Computed values

| Compound | Space group | Method | Result |
|---|---|---|---|
| MgW4O12 | P-42m | DFT-HSE06 | sizes of the largest moments within atomic spheres (W) 0.13 μB |
| PtRh6W5 | Immm | DFT-r2SCAN | mean interband ε2 from 800 to 2500 nm 71 |
| Sc5MgS6 | C2/m | DFT-r2SCAN | calculated band gap 0.00 eV |
| CrCs2Br2Cl2 | Cmce | DFT-HSE06 | calculated band gap 3.19 eV |
| SrMo2O2(P2O7)2 | P21/c | r2SCAN+U | electrons per atom (filled shells, Mo 4d) 3.5; band centre from the valence band top (filled shells, Mo 4d) -4.48 eV; electrons per atom (filled shells, P 3p) 1.1; band centre from the valence band top (filled shells, P 3p) -6.07 eV; electrons per atom (filled shells, O 2p) 5.0; band centre from the valence band top (filled shells, O 2p) -3.70 eV |
| Zr2Ni2Zn | Immm | DFT-r2SCAN | unscreened plasma energy of free electrons 4.01 eV; least unscreened plasma energy over polarisations 3.07 eV; lowest plasmon 15.02 eV; plasmonic quality −ε1/ε2 at 633 nm 0.19; sunlight absorbed by an opaque piece 39 %; daylight through a 10 nm film 24 % |
| PtPd5 | C2/m | DFT-r2SCAN | states at the Fermi level 1.39 per eV per atom |
| U3InO10 | P-1 | r2SCAN+U | mean Bader charge (In) 2.07 e; mean Bader charge (U) 3.02 e; mean Bader charge (O) -1.11 e |
| C5H5NIBr | P-1 | r2SCAN+rVV10 | energy of formation -0.06 eV/atom |
| AgPtS2O8 | C2/m | DFT-r2SCAN | calculated least direct gap 1.37 eV; calculated band gap with spin-orbit coupling 1.14 eV |
| Ag3Mg2La3 | P63/mcm | DFT-r2SCAN | electrons per atom (filled shells, La 5d) 2.5; band centre from the Fermi level (filled shells, La 5d) -1.43 eV; electrons per atom (filled shells, La 4f) 0.1; band centre from the Fermi level (filled shells, La 4f) -1.54 eV; electrons per atom (filled shells, Ag 4d) 9.7; band centre from the Fermi level (filled shells, Ag 4d) -5.22 eV |
| Ac2PbSrO6 | R3 | DFT-r2SCAN | field gradient Vzz (Sr) 5.14 ×10²¹ V/m²; field gradient's asymmetry (Sr) 0.00; quadrupole coupling size (Sr) 37.9 MHz; highest NQR line (Sr) 6.32 MHz; field gradient Vzz (Pb) 2.99 ×10²¹ V/m²; field gradient's asymmetry (Pb) 0.00 |
| MnTlF6 | P-1 | r2SCAN+U | electrons per atom (filled shells, Tl 6s) 0.6; band centre from the valence band top (filled shells, Tl 6s) -6.24 eV; electrons per atom (filled shells, Tl 6p) 0.5; band centre from the valence band top (filled shells, Tl 6p) -4.26 eV; electrons per atom (filled shells, Mn 3d) 4.7; band centre from the valence band top (filled shells, Mn 3d) -3.39 eV |
| CaCoSi | P4/nmm | r2SCAN+rVV10 | permittivity at 633 nm (ε1) -3.7; permittivity at 633 nm (ε2) 12 |
| vacancy-ordered double perovskite TcCs2Cl6 | Fm-3m | r2SCAN+rVV10 | calculated least direct gap 2.16 eV |
| GaIn2Au8 | Immm | DFT-r2SCAN | reflectance (450 nm) 65 %; reflectance (550 nm) 68 %; reflectance (633 nm) 70 %; reflectance (650 nm) 70 % |